DFT results

Crystal  Case  Functional  Remark  Smallest single-jump activation barrier [eV]
an extra Cu atom in amorphous Ru50Zr50  relaxed from the largest voids, mean over sites  r2SCAN  this method missed its lab check; a learned potential made the glass; single hops understate the barrier to diffusion  0.64